Simulation summary

CaO(100) at zero adsorbate coverage, ligand transfer O* + CCl4 → O-CCl3* + Cl*, which hands Cl to a top Ca atom (originally bonded to 5 O), 1.37 nm² surface cell by r²SCAN+rVV10 -> new Cl–Ca bond length in the product 2.84 Å, new C–O bond length in the product 1.27 Å